Computed values

ωB97X-D3(BJ) gives the ligand-exchange pathway from SiH₂F₂ + BH₃ to SiH₃F + BH₂F in the gas phase a S(TS) − S(separated reactants) at 298 K and 1 bar on the singlet spin surface of -143.4 J/(mol K) and a zero-point energy of the singlet transition state relative to the separated reactants of 15.5 kJ/mol.